Calculated properties

Compound & Symmetry & Case & Functional & Remark & Result \\
\hline
non-crystalline In–Ga–Zn oxide with [In]:[Ga]:[Zn] = 1:2:1 & - & O atom (neighbours Ga at 1.86 Å (which has 4 O), Zn at 2.08 Å (4 O), In at 2.15 Å (6 O), In at 2.42 Å (6 O); 2.62 Å from the defect) at an O vacancy holding one H (charge +1; as H on metal; the missing O was bonded to 1 In and 2 Ga; nearest metals Ga at 1.8 Å, In at 2.3 Å, Zn at 2.8 Å, Zn at 2.8 Å and Zn at 3.1 Å) & DFT-r2SCAN & such values missed their lab check; a learned potential made the glass; the sign means little, as η is near 1 & C_Q(¹⁷O) -2.97 MHz; electric field gradient asymmetry parameter 0.94 \\
amorphous HfO2 on monolayer WSe2 & - & O atom (bonded to 1 H at 0.97 Å and 3 Hf at 2.10 to 2.67 Å; bonded to the added H; 2.7 Å into the amorphous HfO2 from the interface) at interstitial H (charge +1; 1.7 Å into the amorphous HfO2 from the interface) in a stack & HSE06 ΔSCF on HSE06+D3(BJ) geometries & atoms' shifts narrowly missed their lab check; one small model of the interface; includes a wider rearrangement of the stack & O 1s BE shift vs. the same atom without the defect 2.07 eV \\
Rh & Fm$\bar{3}$m & atomic nitrogen adsorbed on the (111) surface, (332) vicinal, no reconstruction, step B (close-packed, triangular microfacet), 12.3 Å terraces, 1 N/8.0 Å of step & DFT-PBEsol & the same calculation in r2SCAN+rVV10 missed its lab check & E$_{terrace}$ − E$_{step}$ (total energies at the most stable site of each kind, positive if the step is preferred) -0.06 eV; change in step energy per unit length on moving N from the terrace to the step 8 meV/Å; base-10 logarithm of the occupation of the most favourable step site relative to the most favourable terrace site (dilute Boltzmann approximation, 25 °C) -1.1; base-10 logarithm of the occupation of the most favourable step site relative to the most favourable terrace site (dilute Boltzmann approximation, 200 °C) -0.7; base-10 logarithm of the occupation of the most favourable step site relative to the most favourable terrace site (dilute Boltzmann approximation, 400 °C) -0.5 \\
orthorhombic Hf0.5Zr0.5O2(100) on amorphous SiO2 & - & O atom (bonded to 2 Si at 1.56 to 1.71 Å with an angle of 134°; 1.8 Å from the defect's centre; 5.9 Å into the amorphous SiO2 from the other interface) at an O vacancy (charge +2; 5.8 Å into the amorphous SiO2 from the interface) in a stack & HSE06 ΔSCF & atoms' shifts narrowly missed their lab check; one small model of the interface; the alloy is an ordered stand-in & O 1s BE shift vs. the same atom without the defect 2.91 eV \\
amorphous Ga-Zn oxide (Ga:Zn = 5:1) & - & Ga atom (with a share of the trapped electrons; neighbours O at 1.85, 1.87 and 1.96 Å; nearest metal Zn at 2.64 Å; 1.7 Å from the defect) at an O vacancy (charge 0; the missing O was bonded to 2 Ga and 1 Zn; nearest metals Zn at 1.6 Å, Ga at 1.7 Å, Ga at 1.7 Å, Ga at 3.2 Å and Ga at 3.7 Å) & DFT-r2SCAN & a learned potential made the glass & change in atomic-sphere s occupancy Δn$_{s}$ (same atom, with the defect minus without) 0.07 \\
GaAlAs2 (P-4m2) with Be on 12.5% of the Ga sites (1.4×10²¹ cm⁻³) & - & ordered alloy, periodic array of neutral dopants, at the undoped r2SCAN lattice, no spin-orbit coupling & HSE06 on r2SCAN geometries & not checked against measurements & shift of the valence band maximum on doping, referenced to the host atomic cores 0.124 eV; spectral weight P$_{Km}$(k) of the valence band edge state 99 %; Be character of the VBM 1.2 %; dopant-induced CB edge shift (host-core reference) 0.169 eV; spectral weight retained by the conduction band edge 96 %; Be character of the CBM 2.2 % \\
amorphous In-Zn mixed oxide with a molar In-to-Zn ratio of 2:1 & - & O atom (bonded to 3 In; 3.34 Å from the defect) at an O vacancy with one H 3.1 Å away (charge -1; as H on metal; the missing O was bonded to 3 In; the metals nearest to the vacant site are In at 1.5 Å, In at 2.1 Å, In at 2.4 Å, Zn at 2.4 Å and In at 3.6 Å) & HSE06 on r2SCAN geometries & such values missed their lab check; a learned potential made the glass; it may ionize in a larger cell; metals trap two of the electrons, and in HSE06 such forms are almost never as stable as charge +1; includes a lasting rearrangement of the glass & C_Q(¹⁷O) 4.12 MHz \\
one Ag interstitial in carbon-doped oxide (SiCOH) with one in four bridges being CH$_{2}$ & - & total cell charge 0, mean over cells of the lowest-energy site & DFT-r2SCAN & this method missed its lab check; the glass is a bond-switching model & shortest Ag–X distance (X = any atom) 2.77 angstrom \\